compound; system; theory; remark; ⁶⁷Zn quadrupolar coupling constant C_Q [MHz]; η (EFG)
am-InGaZnO4; "Zn atom (neighbours O at 1.91, 1.91 and 2.06 Å; nearest metal Ga at 3.05 Å; 2.19 Å from the defect) at an O vacancy (charge +2; the missing O was bonded to 1 In and 3 Zn; nearest metals Zn at 2.2 Å, In at 2.2 Å, Zn at 2.4 Å, Zn at 2.5 Å and Zn at 3.3 Å)"; DFT-r2SCAN; "such values missed their lab check; a learned potential made the glass"; 38.9; 0.78